Task: estimate the GAM result for rhombohedral Mo3 Nb3 Pt2 (R32) (remark: doubtful: it includes the strain energy of another functional's geometry).
Answer: energy of mixing ΔE_mix (reference states: Mo3Pt and Nb3Pt, both in space group Pm-3n) -1.747 meV atom⁻¹